DFT results

Compound & Symmetry & Theory & Remark & Percentage of total facet area from the dominant form in the equilibrium morphology [%] \\
\hline
Sc$_3$ZrN$_4$ & Cmmm & r2SCAN meta-GGA & 100% if the elements aren't told apart & 67 \\